Calculated properties

We ran DFT (r2SCAN) on the (10-17) surface of Sc7Ta8N16 (R-3m) and found that its surface energy σ is 1.8 J m-2.
When the (10-10) surface of Ho3As5O12 (R3) is calculated with DFT (r2SCAN), the surface energy σ is 0.7 J m-2.
We ran DFT (r2SCAN) on a (01-12)-oriented YAgF4 surface (P3) and found that its surface energy σ is 0.7 J m-2.
When a (11-24)-oriented NaZnP surface (P6_3/mmc) is calculated with DFT (r2SCAN), the surface energy σ is 0.7 J m-2.
When the (111) surface of Sc15N17 (P4/mmm) is calculated with r²SCAN+rVV10, the surface energy σ is 1.5 J m-2.
When a (011)-oriented TiTa2Co2CuInSn2 surface (Imm2) (without spin polarization) is calculated with DFT (r2SCAN) (remark: may be polar), the surface energy σ is 2.2 J m-2.
When the (10-1) surface of SrCaLaCu2ZnSi3 (C2/m) is calculated with DFT (r2SCAN), the surface energy σ is 1.0 J m-2.
We ran DFT (r2SCAN) on the (01-18) surface of AgGaAl2C (R-3m) and found that its surface energy σ is 0.9 J m-2.
When a (201)-oriented Ga2AlN3 surface (P-4m2) is calculated with DFT (r2SCAN) (remark: may be polar), the surface energy σ is 2.4 J m-2.
We ran DFT (r2SCAN) on a (100)-oriented Ga3Al4SbAs6 surface (Imm2) and found that its surface energy σ is 0.7 J m-2.
When a (0001)-oriented Mg2HfB3 surface (P-3m1) is calculated with DFT (r2SCAN), the surface energy σ is 0.7 J m-2.
We ran DFT (r2SCAN) on a (331)-oriented YPd6Sn surface (Fm-3m) and found that its surface energy σ is 1.5 J m-2.
When a (331)-oriented CuGaAl surface (F-43m) is calculated with DFT (r2SCAN), the surface energy σ is 1.3 J m-2.
When a (310)-oriented CsNO3 surface (Pnma) is calculated with r²SCAN+rVV10 (remark: perhaps lowered by a distortion), the surface energy σ is 0.3 J m-2.
We ran DFT (r2SCAN) on a (210)-oriented ordered Sn0.1Si0.9 surface (I-4) and found that its surface energy σ is 1.5 J m-2.
We ran DFT (r2SCAN) on the (311) surface of La4NiAg (F-43m) (no spin) and found that its surface energy σ is 0.8 J m-2.